Computed values

crystal, symmetry, system, functional, surface energy [J/m2]
InNZr₂, #166, "(11-20)-oriented surface, film 6.5 angstroms in thickness", PBEsol, 1.82